DFT results

* a-SiO2 (4.1 OH/nm²), band of the O-H stretch of hydrogen-bonded OH bonded to Si (the higher in wavenumber of 2 such; 2 modes per cell), 1.5 nm² cell: r²SCAN+rVV10 (remark: such values missed their lab check in r2SCAN+rVV10; one small patch, and a learned potential made the glass) lowest harmonic frequency in the band 3605 1/cm, harmonic wavenumber of the highest mode in the band 3619 1/cm, harmonic vibrational frequency for an electric field normal to the surface 3606 1/cm, harmonic wavenumber for an electric field parallel to the surface 3611 1/cm
* (2×1)-reconstructed Si(100) surface with each dimer capped by one OH and one H and all OH on the same side of the row, band of the antisymmetric deformation of CH3 bonded to N (mixed with the antisymmetric deformation of CH3 bonded to C; the lower in wavenumber of 2 such; 3 modes per cell) at the reacting site after the step O-H* + Hf(NEtMe)4 → O-Hf(NEtMe)3* + HNEtMe, 1.2 nm² cell: r²SCAN+rVV10 (remark: the product may have lower forms) lowest harmonic frequency in the band 1431 1/cm, harmonic wavenumber of the highest mode in the band 1462 1/cm